Calculated properties

[HISS] oxygen interstitial (O_i) in a-InGaZnO₄ quenched at a rate of 270 K/ps, at a site where it rests at charge 0 as a peroxide ion, with O bonded to Zn at 1.94 Å, Zn at 1.98 Å, and O bonded to Zn at 1.93 Å, In at 2.15 Å (remark: a learned potential made the glass; not checked against measurements, and a related check on crystals missed; one site in one model): trap depth Ec − Et (0/2−) = 1.05 eV, trap level Et − Ev (0/2−) = 2.20 eV